Computed values

Calculations on a neutral Sn-on-Pt antisite in Pt2Sn3 (P63/mmc) (30-atom cell) with GGA-PBEsol yield a mean outward shift of the defect site's first shell of neighbours of 0.154 Å and a largest shift of a host atom of 0.229 Å. Calculations on v$_\text{Te}^{0}$ in alpha-GeTe (under +1.6% of biaxial strain in the (0001) plane, 32-atom cell) with GGA-PBEsol yield a mean outward shift of the defect site's first shell of neighbours of -0.216 Å and a largest shift of a host atom of 0.750 Å. With PBE+D3(BJ), we obtain for a neutral Hf vacancy in Hf2ZrSe6 (R-3) (36-atom cell) a mean outward shift of the defect site's first shell of neighbours of -0.007 Å and a largest shift of a host atom of 0.072 Å. Calculations on v$_\text{Sb}^{0}$ (site 3 of 5) in triclinic ordered In$_{0.2}$Al$_{0.8}$Sb (P1) (30-atom cell) with GGA-PBEsol yield a mean outward shift of the defect site's first shell of neighbours of -0.675 Å and a largest shift of a host atom of 2.830 Å. With r²SCAN, we obtain for Al$_\text{Ag}^{0}$ (site 3 of 4) in monoclinic AgAl (Pm) (32-atom cell) a mean outward shift of the defect site's first shell of neighbours of -0.019 Å and a largest shift of a host atom of 0.091 Å. Calculations on Va$_\text{S}^{0}$ (next to 2 Nb and 1 Sn) in monoclinic SnNbVS$_{6}$ (Cm) (27-atom cell) with PBE+D3(BJ) yield a mean outward shift of the defect site's first shell of neighbours of 0.281 Å and a largest shift of a host atom of 0.334 Å. Calculations on v$_\text{O}^{0}$ (2-fold site) in orthorhombic TiO$_{2}$ (Pnma) (24-atom cell) with GGA-PBE yield a mean outward shift of the defect site's first shell of neighbours of -0.046 Å and a largest shift of a host atom of 0.375 Å. Calculations on v$_\text{Se}^{0}$ (site 2 of 2) in trigonal ordered CdS$_{0.5}$Se$_{0.5}$ (P3m1) (32-atom cell) with r²SCAN yield a mean outward shift of the defect site's first shell of neighbours of -0.243 Å and a largest shift of a host atom of 0.566 Å.